Computed values

When V8CrMo3 [C2/m] is calculated with DFT-PBEsol, the Mo-site bond length averaged over the 8 nearest neighbours is 2.603 Å. When NbMoS4 [R3m] is calculated with GFN1-xTB (tight binding), the DOS within ~0.2 eV of E_F is 0.740 states/eV per atom.